crystal	symmetry	case	theory	remark	result	expt.
Bi2Cd2Te5	P-3m1	[1-100] axis strained uniaxially by +1.5%	rSCAN	doubtful	density of states within about 0.2 eV of the Fermi energy 0.071 states/eV per atom	-
anatase-type zirconia	I4_1/amd	-	MACE-MPA-0 (machine-learned potential)	-	E_form -3.51 eV atom⁻¹	ZrO2 (monoclinic, P21/c): formation enthalpy = -261.5 kcal/mol, or -3.78 eV/atom (298 K)
Cr2OTeCl2	Pmm2	-	r2SCAN+rVV10	-	density of states within about 0.2 eV of the Fermi energy 0.491 states/eV per atom; spin polarization ratio near the Fermi energy 91.31 %; highest spin magnetic moment among all atomic sites 3.724 Bohr magnetons	-
C4Ta3V	Pmmm	at the lattice parameters of Ta3NbC4	vdW-DF-cx	-	density of states within about 0.2 eV of the Fermi energy 0.423 states/eV per atom	-